r2SCAN molecular dynamics gives the recoil ejection of H from the surface of AlN(10-10), with one OH on each top Al and one H on each top N (kick along the outward normal to the H atom, which has 1 H-O bond to the surface and is outermost, 0.93 nm² cell at 0 K, one trajectory after a recoil of 6.419 eV) a H height change z(1.61 fs) − z(0) of 0.53 angstrom, a H height change z(3.69 fs) − z(0) of 1.03 angstrom, a H height change z(7.36 fs) − z(0) of 1.51 angstrom, a H height change z(15.4 fs) − z(0) of 2.05 angstrom, a H height change z(23.04 fs) − z(0) of 2.50 angstrom and a H height change z(32.24 fs) − z(0) of 3.04 angstrom.